First-principles data

We ran PBE on the (111) surface plane of Co (cobalt metal) (Fd-3m) (5.6 Å film) and found that its mean nearest-neighbour distance is 2.351 Å, its height difference between the highest and lowest nuclei in the film is 3.691 Å and its minimum nearest-neighbour distance is 2.257 Å. We ran LDA on the (001) surface plane of ullmannite (nickel antimonide sulfide) (8.8 Å film) and found that its vacuum work function is 4.79 eV. When N substituting for S (next to 1 Mo and 2 Ta) in TaMo2ReS8 (Pmm2) (1 in 16) is calculated with rev-vdW-DF2, the substitutional energy is 1.36 eV. When titanium substituting for tungsten (TiW) in ordered W0.5Mo0.5N (P63/mmc) (1 in 8) is calculated with PBE, the near-Fermi-level density of states (DOS, window half-width ≈ 0.4 eV) is 0.406 states/eV per atom.